DFT results

CdPtCa (P-62m, #189), wavelength: 633, thickness: 10 by r²SCAN → b* value 15, chroma in the L*a*b* color space 15, solar absorptance α_s (flat surface) 38 %, luminous transmittance in daylight (10 nm film) 36 %, bandwidth of hyperbolic dispersion 0.00 eV, polarised reflectance contrast ΔR at 633 nm 18 points
Li3MgPd2Si2 (R3m), wavelength: 633, thickness: 10 by PBEsol → b* value 63, chroma in the L*a*b* color space 65, solar absorptance α_s (flat surface) 27 %, light transmittance τ_v for a 10-nm-thick layer 80 %, bandwidth of hyperbolic dispersion 0.00 eV
NbZrS6 (Pm, #6), wavelength: 633, thickness: 10 by r²SCAN → b* value -5, chroma in the L*a*b* color space 5, solar absorptance α_s (flat surface) 74 %, luminous transmittance in daylight (10 nm film) 74 %, bandwidth of hyperbolic dispersion 0.67 eV, polarised reflectance contrast ΔR at 633 nm 3 points
BaMgTa2O6 (R3), wavelength: 633, thickness: 200 by PBEsol → b* value 34, chroma in the L*a*b* color space 36, solar absorptance α_s (flat surface) 61 %, luminous transmittance in daylight (200 nm film) 4 %, bandwidth of hyperbolic dispersion 0.00 eV, polarised reflectance contrast ΔR at 633 nm 10 points
Zn4Pb3S4 (P3m1, #156), wavelength: 555, thickness: 200 by PBEsol → b* value 3, chroma in the L*a*b* color space 3, solar absorptance α_s (flat surface) 48 %, luminous transmittance in daylight (200 nm film) 0.0 %, bandwidth of hyperbolic dispersion 0.23 eV, polarised reflectance contrast ΔR at 555 nm 18 points
NaMo2S4 (C2/m), wavelength: 633, thickness: 10 by PBEsol → b* value 0.00, chroma in the L*a*b* color space 1, solar absorptance α_s (flat surface) 67 %, luminous transmittance in daylight (10 nm film) 44 %, bandwidth of hyperbolic dispersion 0.16 eV, polarised reflectance contrast ΔR at 633 nm 14 points
V3Si2 (P4/mbm, #127), wavelength: 633, thickness: 10 by PBEsol → b* value 1, chroma in the L*a*b* color space 2, solar absorptance α_s (flat surface) 43 %, luminous transmittance in daylight (10 nm film) 22 %, bandwidth of hyperbolic dispersion 0.00 eV, polarised reflectance contrast ΔR at 633 nm 6 points
Zr2B (P-3m1, #164), wavelength: 633, thickness: 10 by PBEsol → b* value 2, chroma in the L*a*b* color space 3, solar absorptance α_s (flat surface) 38 %, luminous transmittance in daylight (10 nm film) 23 %, bandwidth of hyperbolic dispersion 0.00 eV, polarised reflectance contrast ΔR at 633 nm 6 points